With DFT-PBEsol, we obtain for the band of the Si-H stretch of SiH bonded to three Si (one mode per cell) at the reacting site after the step GeH3* → GeH* + H2(g) (at two bonded surface atoms (Si-GeH3 and Si-H)) on otherwise hydrogen-terminated Si(110) surface (1.3 nm² cell) (remark: the product may have lower forms) a harmonic wavenumber of 2103 cm-1.